Calculated properties

At the rev-vdW-DF2 level, the band of the Si-O stretch of OH bonded to Si (mixed with the motion of the slab's own bonds; 4 modes per cell) at the reacting site before the step O-H* + SiMe3(OMe) → O-SiMe2(OMe)* + CH4 on amorphous SiO2 with 4.1 OH per nm² (1.5 nm² cell) (remark: not checked against measurements; one small patch, and a learned potential made the glass) shows an out-of-plane IR intensity per cell of 220 km/mol.